Calculated properties

- amorphous Ga-Zn oxide (Ga:Zn = 1:2), Zn atom (bonded to 4 O; 3.74 Å from the defect) at an O vacancy holding one H (charge +1; as H on metal; the missing O was bonded to 2 Ga and 1 Zn; nearest metals Zn at 1.9 Å, Ga at 2.0 Å, Ga at 2.4 Å, Zn at 3.2 Å and Ga at 3.3 Å): r2SCAN meta-GGA (remark: not checked against measurements; a learned potential made the glass; without the cell's charged background, about 0.2 eV higher per unit of positive charge; with the core hole its sign may differ) initial-state Zn 1s binding-energy shift (relative to its element's mean in the defect-free film) 0.36 eV, initial-state Zn 1s binding-energy shift (relative to the same atom without the defect) -0.09 eV